With r2SCAN+rVV10, we obtain for a slab model of the orthorhombic Pca21 Hf₀.₅Zr₀.₅O₂ (101) surface (free-standing, 8 cation layers) (polar axis along c, alternating Hf and Zr planes, 2 H₂O adsorbed per 37 Å² surface cell on each side) (remark: not checked against measurements; includes the effect of the field from its faces' net charge; it may have no barrier to the lower form; only metastable) an excess stress per face perpendicular to the cell's 5.04 Å edge (positive if tensile) of 1.04 N/m and a magnitude of the shear excess stress per face along the cell's 5.04 Å edge of 0.47 N/m.